First-principles data

## Zr₂CaN₃ (#164), (01-12) face
r2SCAN results
E_vac − EF: 1.92 eV

## BeZn₃O₄ (#31)
r2SCAN+rVV10 results
magnetization M: 0.00 Bohr magnetons per atom

## SrCa2(O2)3 (C2/c)
HSE06 results
theoretical minimum direct band gap: 5.69 eV
theoretical band gap including spin-orbit coupling: 5.11 eV

## TaCoSr₂O₆ (#190), (11-24) face, spin-restricted
r2SCAN results
remark: may be polar
surface energy γ: 1.72 J/m^2

## Bi₂₉In₃₁O (#8), (001) face
r2SCAN results
remark: on the InBi14 side of (001), with the saddle 0.33 eV below the gas
H₂O dissociation barrier starting from the gas-phase molecule at the r2SCAN level: 0.00 eV

## CuSe (#216), (210) face
r2SCAN results
surface energy γ: 0.49 J/m^2

## WSi₂ (#70)
r2SCAN results
shear modulus: 193 GPa
elastic modulus (E): 455 GPa
lab value: WSi2 (I4/mmm): shear modulus 204 GPa, Young's modulus 468 GPa

## InCuIr₂Hf₃Sb₂ (#44), (100) face
r2SCAN results
surface energy γ: 1.83 J/m^2